Ta7 Ti1 (space group P4/mmm, No. 123) by GAM → density of electronic states g(E) within roughly 0.2 eV on either side of the Fermi level 1.502 states/eV per atom
AtBr2F (space group Cmc21) by rVV10 → mean atomic volume 28.9 A^3/atom
Al1 Cr1 O2 Zr6 (space group Amm2, No. 38), at 8 GPa by HSE06 → calculated energy band gap 0.00 eV
Cs1 H3 Sr1 (space group Pm-3m, No. 221) by LAK → CBM effective mass 0.47 mₑ
ordered Hf0.5Zr0.5Si2C3 (space group Cm, No. 8) by HSE06 → mean atomic volume 12.0 A^3/atom
Cl5 Ni1 Rb2 (space group I4mm, No. 107) by mBJ → calculated energy band gap 0.88 eV
Al2 C2 N1 Ti5 (space group R-3m, No. 166) by OFR2 → density of electronic states g(E) within roughly 0.2 eV on either side of the Fermi level 0.408 states/eV per atom
Ni1 O4 V1 (space group Imma, No. 74) by r2SCAN → max. atomic spin moment ms 0.884 μ_B
W3Mo4 (space group Fmm2), at 2 GPa by MS-B86bl → density of electronic states g(E) within roughly 0.2 eV on either side of the Fermi level 0.553 states/eV per atom
Cr1 F6 Ga1 In1 (space group C2, No. 5) by r2SCAN+rVV10 → mean atomic volume 16.1 A^3/atom
Al1 Ge1 Li1 O6 Si1 (space group P2, No. 3), ε_biax = +1% in the (010) plane by evGW0@r2SCAN → calculated energy band gap 7.89 eV
Bi (space group P6_3/mmc, No. 194) by SCAN+rVV10 → density of electronic states g(E) within roughly 0.2 eV on either side of the Fermi level 0.586 states/eV per atom, average electron speed at the Fermi level 12.87 10⁵ m/s
Mg2 Se3 Ta1 (space group P-3m1, No. 164) by r2SCAN → mean atomic volume 19.3 A^3/atom
B3 Cr1 (space group R-3m, No. 166) by SCAN → density of electronic states g(E) within roughly 0.2 eV on either side of the Fermi level 0.168 states/eV per atom
Bi1 Cl6 In1 (space group R-3, No. 148) by HSE06 → calculated energy band gap 3.61 eV
ordered Ga0.5Al0.5P (space group P-4m2, No. 115), at 2 GPa by PET-OMAD-S (machine-learned potential) → mean atomic volume 19.8 A^3/atom
Ir5 Ni1 Se8 (space group F-43m, No. 216) by MACE-MPA-0 (machine-learned potential) → incompressibility 116 GPa
Hf1 S4 Se2 Ti2 (space group P-3m1, No. 164), using the HfZr2S4Se2 cell parameters by HSEsol → energy at which optical absorption first reaches 10 per micrometre 1.154 eV, spectral reflectance at 589 nm 35.09 %, RI at 589 nm 3.526, optical constant k at λ = 589 nm 1.115, RI at 193 nm 1.810, optical constant k at λ = 193 nm 1.435
Co1 Ge1 Mo1 (space group Pnma, No. 62) by r2SCAN → mean atomic volume 13.2 A^3/atom
Co2 Fe5 Pd1 (space group I-4m2, No. 119), ε_biax = +0.5% in the (001) plane by PBEsol+DMFT → calculated energy band gap 0.00 eV
F6 K1 Pd1 (space group R-3m, No. 166), uniaxial [1-100] strain of -2.4% by PBEsol+DMFT → largest local d moment surviving at long times in the paramagnet 0.742 μ_B, highest instantaneous on-site magnetic moment of the d electrons 1.391 μ_B
Mn1 Pd9 W2 (space group P4/mmm, No. 123) by PBEsol → net spin moment 0.48 μ_B/atom
C2 Cl4 N3 P1 (space group Cmcm, No. 63), uniaxial [001] strain of -1% by DD-r2SCANH → calculated lowest direct band-gap energy E_dir 6.915 eV
K2 S1 Se3 Sr1 Zn2 (space group P-1, No. 2) by HSE06 → calculated energy band gap 2.82 eV
RuB (space group P-6m2) by SCAN → mean atomic volume 10.0 A^3/atom
Cr1 Ge1 O3 (space group Pmma, No. 51), spin polarization neglected by HSE06 → calculated energy band gap 0.00 eV
S2 Se2 W1 Zr1 (space group P3m1, No. 156) by rev-vdW-DF2 → E_f -0.96 eV atom⁻¹
WPd7 (space group I4/mmm) by HSE06 → calculated energy band gap 0.00 eV
As1 Bi1 Rb2 Sn2 (space group P3m1, No. 156) by r2SCAN → incompressibility 24 GPa
In1 Ir2 Nb2 (space group P4/mbm, No. 127) by r2SCAN → calculated energy band gap 0.00 eV
Ag1 Cd1 F3 (space group Pm-3m, No. 221) by PBEsol → softest optical mode frequency at q = 0 (negative if unstable) -127.6 cm-1
Cu3 Ni4 Zn1 (space group I4/mmm, No. 139), ε_biax = -1.6% in the (100) plane by r2SCAN → mean atomic volume 10.8 A^3/atom